## amorphous In2O3, O atom (bonded to 4 In; 3.90 Å from the defect) at interstitial H (charge +1; as a hydroxyl; nearest metals In at 2.6 Å, In at 2.6 Å, In at 2.6 Å, In at 2.7 Å and In at 2.8 Å)
r²SCAN results
remark: not checked against measurements; a learned potential made the glass; without the cell's charged background, about 0.2 eV higher per unit of positive charge; with the core hole its sign may differ
initial-state O 1s binding-energy shift (relative to its element's mean in the defect-free film): 0.32 eV
initial-state O 1s binding-energy shift (relative to the same atom without the defect): 0.15 eV

## amorphous Ga2O3, O atom (bonded to 3 Ga; 1.44 Å from the defect) at an O vacancy (charge 0; the missing O was bonded to 4 Ga; nearest metals Ga at 2.0 Å, Ga at 2.1 Å, Ga at 2.3 Å, Ga at 2.3 Å and Ga at 3.1 Å)
r²SCAN results
remark: not checked against measurements; a learned potential made the glass; with the core hole its sign may differ
initial-state O 1s binding-energy shift (relative to its element's mean in the defect-free film): -0.47 eV
initial-state O 1s binding-energy shift (relative to the same atom without the defect): -0.75 eV

## amorphous In-Ga-Zn oxide (In:Ga:Zn = 2:1:3), O atom (bonded to 1 In and 2 Zn; 2.86 Å from the defect) at interstitial H (charge -1; as H on metal; nearest metals Zn at 1.7 Å, In at 1.8 Å, Zn at 2.7 Å, Zn at 2.8 Å and Zn at 3.0 Å)
r²SCAN results
remark: not checked against measurements; a learned potential made the glass; usually not the lowest form at this charge; includes a lasting rearrangement of the glass; without the cell's charged background, about 0.2 eV higher per unit of positive charge; with the core hole its sign may differ
initial-state O 1s binding-energy shift (relative to its element's mean in the defect-free film): -0.55 eV
initial-state O 1s binding-energy shift (relative to the same atom without the defect): -0.22 eV

## amorphous InGaZnO4, O atom (bonded to 2 In and 2 Zn; 3.22 Å from the defect) at an O vacancy holding two H (charge 0; as one H on metal and a hydroxyl; the missing O was bonded to 3 In; nearest metals In at 2.0 Å, In at 2.2 Å, In at 2.3 Å, Zn at 3.0 Å and In at 3.2 Å)
r²SCAN results
remark: not checked against measurements; a learned potential made the glass; includes a lasting rearrangement of the glass; with the core hole its sign may differ
initial-state O 1s binding-energy shift (relative to its element's mean in the defect-free film): 0.31 eV
initial-state O 1s binding-energy shift (relative to the same atom without the defect): 0.23 eV

## non-crystalline In-Ga oxide of metal composition In:Ga = 1:2, O atom (bonded to 1 In and 2 Ga; 3.78 Å from the defect) at interstitial H (charge +1; as a hydroxyl; nearest metals Ga at 2.2 Å, Ga at 2.4 Å, Ga at 2.7 Å, Ga at 2.7 Å and Ga at 2.8 Å)
r²SCAN results
remark: not checked against measurements; a learned potential made the glass; includes a lasting rearrangement of the glass; without the cell's charged background, about 0.2 eV higher per unit of positive charge; with the core hole its sign may differ
initial-state O 1s binding-energy shift (relative to its element's mean in the defect-free film): 0.15 eV
initial-state O 1s binding-energy shift (relative to the same atom without the defect): -0.07 eV

## non-crystalline Ga-Zn oxide of metal composition Ga:Zn = 1:2, O atom (bonded to 2 Ga and 1 Zn; 3.86 Å from the defect) at interstitial H (charge -1; as H on metal; nearest metals Zn at 1.6 Å, Zn at 1.7 Å, Ga at 2.7 Å, Zn at 3.0 Å and Ga at 3.5 Å)
r²SCAN results
remark: not checked against measurements; a learned potential made the glass; usually not the lowest form at this charge; includes a lasting rearrangement of the glass; without the cell's charged background, about 0.2 eV higher per unit of positive charge; with the core hole its sign may differ
initial-state O 1s binding-energy shift (relative to its element's mean in the defect-free film): -0.06 eV
initial-state O 1s binding-energy shift (relative to the same atom without the defect): 0.02 eV

## non-crystalline Ga-Zn oxide of metal composition Ga:Zn = 1:5, O atom (bonded to 1 Ga and 3 Zn; 2.77 Å from the defect) at an O vacancy (charge 0; the missing O was bonded to 2 Ga and 1 Zn; nearest metals Ga at 1.5 Å, Ga at 1.5 Å, Zn at 2.1 Å, Zn at 3.0 Å and Zn at 3.4 Å)
r²SCAN results
remark: not checked against measurements; a learned potential made the glass; with the core hole its sign may differ
initial-state O 1s binding-energy shift (relative to its element's mean in the defect-free film): -0.49 eV
initial-state O 1s binding-energy shift (relative to the same atom without the defect): -0.04 eV

## non-crystalline Ga-Zn oxide of metal composition Ga:Zn = 5:1, O atom (bonded to 3 Ga and 1 Zn; 3.88 Å from the defect) at an O vacancy (charge +2; the missing O was bonded to 2 Ga and 2 Zn; nearest metals Ga at 2.2 Å, Ga at 2.4 Å, Zn at 2.5 Å, Zn at 2.8 Å and Ga at 3.4 Å)
r²SCAN results
remark: not checked against measurements; a learned potential made the glass; without the cell's charged background, about 0.2 eV higher per unit of positive charge; with the core hole its sign may differ
initial-state O 1s binding-energy shift (relative to its element's mean in the defect-free film): 0.09 eV
initial-state O 1s binding-energy shift (relative to the same atom without the defect): -0.18 eV

## non-crystalline In-Ga oxide of metal composition In:Ga = 1:5, O atom (neighbours Ga at 1.84 Å (which has 4 O), In at 2.13 Å (5 O), In at 2.18 Å (6 O); 2.51 Å from the defect) at an O vacancy (charge 0; the missing O was bonded to 1 In and 2 Ga; nearest metals Ga at 1.5 Å, Ga at 1.7 Å, In at 2.2 Å, Ga at 3.5 Å and Ga at 3.6 Å)
r²SCAN results
remark: not checked against measurements; a learned potential made the glass; with the core hole its sign may differ
initial-state O 1s binding-energy shift (relative to its element's mean in the defect-free film): 0.36 eV
initial-state O 1s binding-energy shift (relative to the same atom without the defect): 0.47 eV

## non-crystalline In-Zn oxide of metal composition In:Zn = 1:2, O atom (bonded to 1 In and 2 Zn; 3.72 Å from the defect) at an O vacancy holding one H (charge +1; as H on metal; the missing O was bonded to 2 In and 2 Zn; nearest metals Zn at 1.9 Å, In at 2.1 Å, In at 2.2 Å, Zn at 2.7 Å and Zn at 3.4 Å)
r²SCAN results
remark: not checked against measurements; a learned potential made the glass; includes a lasting rearrangement of the glass; without the cell's charged background, about 0.2 eV higher per unit of positive charge; with the core hole its sign may differ
initial-state O 1s binding-energy shift (relative to its element's mean in the defect-free film): -0.38 eV
initial-state O 1s binding-energy shift (relative to the same atom without the defect): -0.07 eV

## non-crystalline Ga-Zn oxide of metal composition Ga:Zn = 1:1, O atom (bonded to 1 Ga and 3 Zn; 3.14 Å from the defect) at interstitial H (charge -1; as a hydroxyl; nearest metals Ga at 2.4 Å, Zn at 2.5 Å, Zn at 2.5 Å, Ga at 2.8 Å and Ga at 3.0 Å)
r²SCAN results
remark: not checked against measurements; a learned potential made the glass; metals trap two of the electrons; without the cell's charged background, about 0.2 eV higher per unit of positive charge; with the core hole its sign may differ
initial-state O 1s binding-energy shift (relative to its element's mean in the defect-free film): 0.30 eV
initial-state O 1s binding-energy shift (relative to the same atom without the defect): -0.15 eV

## amorphous Ga-Zn oxide (Ga:Zn = 2:1), O atom (bonded to 2 Ga and 1 Zn; 2.76 Å from the defect) at an O vacancy with one H 2.2 Å away (charge -1; as H on metal; the missing O was bonded to 2 Ga and 1 Zn; the metals nearest to the vacant site are Ga at 1.2 Å, Zn at 1.9 Å, Ga at 2.4 Å, Ga at 2.7 Å and Zn at 3.1 Å)
r²SCAN results
remark: not checked against measurements; a learned potential made the glass; metals trap two of the electrons; without the cell's charged background, about 0.2 eV higher per unit of positive charge; with the core hole its sign may differ
initial-state O 1s binding-energy shift (relative to its element's mean in the defect-free film): -0.03 eV
initial-state O 1s binding-energy shift (relative to the same atom without the defect): 0.38 eV

## amorphous multicomponent oxide with In, Ga and Zn cations in a mole ratio of 1:3:2, O atom (bonded to 1 Ga and 3 Zn; 2.90 Å from the defect) at an O vacancy holding one H (charge +1; as H on metal; the missing O was bonded to 2 Ga and 2 Zn; nearest metals Zn at 1.7 Å, Ga at 1.9 Å, Ga at 2.3 Å, Zn at 2.4 Å and Ga at 3.4 Å)
r²SCAN results
remark: not checked against measurements; a learned potential made the glass; without the cell's charged background, about 0.2 eV higher per unit of positive charge; with the core hole its sign may differ
initial-state O 1s binding-energy shift (relative to its element's mean in the defect-free film): 0.18 eV
initial-state O 1s binding-energy shift (relative to the same atom without the defect): -0.12 eV

## non-crystalline In-Zn oxide of metal composition In:Zn = 5:1, O atom (bonded to 4 In; 2.87 Å from the defect) at an O vacancy (charge 0; the missing O was bonded to 3 In; nearest metals In at 1.5 Å, In at 1.9 Å, In at 2.7 Å, In at 2.8 Å and Zn at 2.9 Å)
r²SCAN results
remark: not checked against measurements; a learned potential made the glass; with the core hole its sign may differ
initial-state O 1s binding-energy shift (relative to its element's mean in the defect-free film): 0.71 eV
initial-state O 1s binding-energy shift (relative to the same atom without the defect): 0.22 eV

## amorphous multicomponent oxide with In, Ga and Zn cations in a mole ratio of 2:3:1, O atom (neighbours Zn at 1.96 Å (which has 4 O), In at 2.11 Å (5 O), In at 2.23 Å (6 O), In at 2.46 Å (5 O); 2.14 Å from the defect) at an O vacancy (charge +2; the missing O was bonded to 2 In and 1 Ga; nearest metals In at 1.7 Å, Ga at 2.1 Å, In at 2.5 Å, Ga at 2.8 Å and Zn at 3.0 Å)
r²SCAN results
remark: not checked against measurements; a learned potential made the glass; includes a lasting rearrangement of the glass; without the cell's charged background, about 0.2 eV higher per unit of positive charge; with the core hole its sign may differ
initial-state O 1s binding-energy shift (relative to its element's mean in the defect-free film): 1.03 eV
initial-state O 1s binding-energy shift (relative to the same atom without the defect): 1.40 eV

## amorphous multicomponent oxide with In, Ga and Zn cations in a mole ratio of 5:1:6, O atom (bonded to 1 In and 3 Zn; 2.73 Å from the defect) at two interstitial H from a split H2 (charge 0; as one H on metal and a hydroxyl; the metals nearest to either H are Zn at 1.7 Å, Zn at 1.8 Å, In at 2.7 Å, Zn at 2.7 Å and Zn at 2.7 Å)
r²SCAN results
remark: not checked against measurements; a learned potential made the glass; with the core hole its sign may differ
initial-state O 1s binding-energy shift (relative to its element's mean in the defect-free film): 0.55 eV
initial-state O 1s binding-energy shift (relative to the same atom without the defect): -0.16 eV

## non-crystalline In-Ga oxide of metal composition In:Ga = 2:1, O atom (bonded to 2 In and 1 Ga; to 3 In and 1 Ga without the defect; 2.74 Å from the defect) at interstitial H (charge -1; as H on metal; nearest metals In at 1.8 Å, In at 1.9 Å, In at 2.9 Å, In at 3.0 Å and Ga at 3.7 Å)
r²SCAN results
remark: not checked against measurements; a learned potential made the glass; usually not the lowest form at this charge; without the cell's charged background, about 0.2 eV higher per unit of positive charge; with the core hole its sign may differ
initial-state O 1s binding-energy shift (relative to its element's mean in the defect-free film): -0.49 eV
initial-state O 1s binding-energy shift (relative to the same atom without the defect): -0.74 eV

## amorphous In-Ga-Zn oxide (In:Ga:Zn = 3:2:1), O atom (neighbours Ga at 2.02 Å (which has 4 O), In at 2.17 Å (6 O), In at 2.23 Å (6 O), In at 2.23 Å (5 O); 2.44 Å from the defect) at an O vacancy holding one H (charge +1; as H on metal; the missing O was bonded to 2 In and 1 Ga; nearest metals Ga at 1.8 Å, In at 2.2 Å, In at 2.3 Å, In at 3.6 Å and Ga at 3.7 Å)
r²SCAN results
remark: not checked against measurements; a learned potential made the glass; without the cell's charged background, about 0.2 eV higher per unit of positive charge; with the core hole its sign may differ
initial-state O 1s binding-energy shift (relative to its element's mean in the defect-free film): -0.21 eV
initial-state O 1s binding-energy shift (relative to the same atom without the defect): 0.42 eV

## amorphous multicomponent oxide with In, Ga and Zn cations in a mole ratio of 2:1:2, O atom (bonded to 4 In; 3.75 Å from the defect) at an O vacancy (charge 0; the missing O was bonded to 1 In, 1 Ga and 1 Zn; nearest metals Ga at 1.7 Å, Zn at 1.8 Å, Zn at 2.6 Å, In at 2.9 Å and Ga at 3.7 Å)
r²SCAN results
remark: not checked against measurements; a learned potential made the glass; with the core hole its sign may differ
initial-state O 1s binding-energy shift (relative to its element's mean in the defect-free film): -0.11 eV
initial-state O 1s binding-energy shift (relative to the same atom without the defect): -0.06 eV

## amorphous multicomponent oxide with In, Ga and Zn cations in a mole ratio of 1:2:1, O atom (bonded to 2 In and 1 Ga; 2.91 Å from the defect) at an O vacancy (charge 0; the missing O was bonded to 1 In and 2 Ga; nearest metals Ga at 1.4 Å, Ga at 1.5 Å, In at 3.3 Å, In at 3.4 Å and Ga at 3.5 Å)
r²SCAN results
remark: not checked against measurements; a learned potential made the glass; includes a lasting rearrangement of the glass; with the core hole its sign may differ
initial-state O 1s binding-energy shift (relative to its element's mean in the defect-free film): -0.06 eV
initial-state O 1s binding-energy shift (relative to the same atom without the defect): 0.17 eV

## amorphous multicomponent oxide with In, Ga and Zn cations in a mole ratio of 10:1:1, O atom (bonded to 4 In; 3.68 Å from the defect) at interstitial H (charge +1; as a hydroxyl; nearest metals In at 2.8 Å, Zn at 2.8 Å, In at 2.9 Å, Ga at 3.4 Å and In at 3.7 Å)
r²SCAN results
remark: not checked against measurements; a learned potential made the glass; includes a lasting rearrangement of the glass; without the cell's charged background, about 0.2 eV higher per unit of positive charge; with the core hole its sign may differ
initial-state O 1s binding-energy shift (relative to its element's mean in the defect-free film): -0.29 eV
initial-state O 1s binding-energy shift (relative to the same atom without the defect): -0.10 eV

## amorphous multicomponent oxide with In, Ga and Zn cations in a mole ratio of 1:3:6, O atom (bonded to 1 In, 1 Ga and 2 Zn; 3.26 Å from the defect) at interstitial H (charge -1; as a hydroxyl; nearest metals Zn at 2.6 Å, Zn at 2.6 Å, Zn at 2.6 Å, Ga at 2.6 Å and Zn at 2.8 Å)
r²SCAN results
remark: not checked against measurements; a learned potential made the glass; it may ionize in a larger cell; metals trap two of the electrons, and in HSE06 such forms are almost never as stable as charge +1; includes a lasting rearrangement of the glass; without the cell's charged background, about 0.2 eV higher per unit of positive charge; with the core hole its sign may differ
initial-state O 1s binding-energy shift (relative to its element's mean in the defect-free film): 0.02 eV
initial-state O 1s binding-energy shift (relative to the same atom without the defect): -0.26 eV

## amorphous In-Zn oxide (In:Zn = 2:1), O atom (bonded to 3 In and 1 Zn; 3.14 Å from the defect) at two interstitial H from a split H2 (charge 0; as one H on metal and a hydroxyl; the metals nearest to either H are Zn at 1.6 Å, Zn at 2.4 Å, In at 2.5 Å, Zn at 2.6 Å and In at 2.7 Å)
r²SCAN results
remark: not checked against measurements; a learned potential made the glass; with the core hole its sign may differ
initial-state O 1s binding-energy shift (relative to its element's mean in the defect-free film): 0.16 eV
initial-state O 1s binding-energy shift (relative to the same atom without the defect): -0.02 eV

## amorphous multicomponent oxide with In, Ga and Zn cations in a mole ratio of 1:4:1, O atom (bonded to 1 In and 2 Ga; 2.75 Å from the defect) at an O vacancy (charge +2; the missing O was bonded to 1 In, 2 Ga and 1 Zn; nearest metals In at 2.4 Å, Ga at 2.5 Å, Zn at 2.7 Å, Ga at 2.8 Å and Zn at 3.2 Å)
r²SCAN results
remark: not checked against measurements; a learned potential made the glass; includes a lasting rearrangement of the glass; without the cell's charged background, about 0.2 eV higher per unit of positive charge; with the core hole its sign may differ
initial-state O 1s binding-energy shift (relative to its element's mean in the defect-free film): -0.35 eV
initial-state O 1s binding-energy shift (relative to the same atom without the defect): 0.14 eV

## amorphous In-Ga oxide (In:Ga = 3:1), O atom (bonded to 3 In; 2.14 Å from the defect) at interstitial H (charge +1; as a hydroxyl; nearest metals In at 2.5 Å, In at 2.7 Å, In at 2.9 Å, In at 3.0 Å and In at 3.1 Å)
r²SCAN results
remark: not checked against measurements; a learned potential made the glass; without the cell's charged background, about 0.2 eV higher per unit of positive charge; with the core hole its sign may differ
initial-state O 1s binding-energy shift (relative to its element's mean in the defect-free film): 0.11 eV
initial-state O 1s binding-energy shift (relative to the same atom without the defect): 0.22 eV

## amorphous multicomponent oxide with In, Ga and Zn cations in a mole ratio of 4:1:1, O atom (bonded to 3 In; 3.20 Å from the defect) at an O vacancy (charge +2; the missing O was bonded to 4 In; nearest metals In at 2.2 Å, In at 2.5 Å, In at 2.5 Å, In at 2.6 Å and In at 3.1 Å)
r²SCAN results
remark: not checked against measurements; a learned potential made the glass; without the cell's charged background, about 0.2 eV higher per unit of positive charge; with the core hole its sign may differ
initial-state O 1s binding-energy shift (relative to its element's mean in the defect-free film): -0.06 eV
initial-state O 1s binding-energy shift (relative to the same atom without the defect): 0.34 eV

## amorphous In-Zn oxide (In:Zn = 1:1), O atom (bonded to 4 Zn; 2.86 Å from the defect) at interstitial H (charge -1; as H on metal; nearest metals Zn at 1.6 Å, In at 2.0 Å, Zn at 2.4 Å, Zn at 2.7 Å and Zn at 3.1 Å)
r²SCAN results
remark: not checked against measurements; a learned potential made the glass; usually not the lowest form at this charge; includes a lasting rearrangement of the glass; without the cell's charged background, about 0.2 eV higher per unit of positive charge; with the core hole its sign may differ
initial-state O 1s binding-energy shift (relative to its element's mean in the defect-free film): -0.15 eV
initial-state O 1s binding-energy shift (relative to the same atom without the defect): -0.08 eV

## amorphous multicomponent oxide with In, Ga and Zn cations in a mole ratio of 1:1:4, O atom (bonded to 1 Ga and 2 Zn; to 1 Ga and 3 Zn without the defect; 3.72 Å from the defect) at an O vacancy (charge 0; the missing O was bonded to 4 Zn; nearest metals Zn at 1.6 Å, Zn at 1.9 Å, Zn at 1.9 Å, Zn at 3.0 Å and In at 3.6 Å)
r²SCAN results
remark: not checked against measurements; a learned potential made the glass; with the core hole its sign may differ
initial-state O 1s binding-energy shift (relative to its element's mean in the defect-free film): -0.43 eV
initial-state O 1s binding-energy shift (relative to the same atom without the defect): -0.25 eV

## non-crystalline In-Ga oxide of metal composition In:Ga = 1:1, O atom (bonded to 1 In and 2 Ga; 3.66 Å from the defect) at interstitial H (charge -1; as H on metal; nearest metals Ga at 1.7 Å, In at 1.9 Å, Ga at 2.9 Å, Ga at 3.0 Å and In at 3.5 Å)
r²SCAN results
remark: not checked against measurements; a learned potential made the glass; usually not the lowest form at this charge; without the cell's charged background, about 0.2 eV higher per unit of positive charge; with the core hole its sign may differ
initial-state O 1s binding-energy shift (relative to its element's mean in the defect-free film): -0.32 eV
initial-state O 1s binding-energy shift (relative to the same atom without the defect): -0.34 eV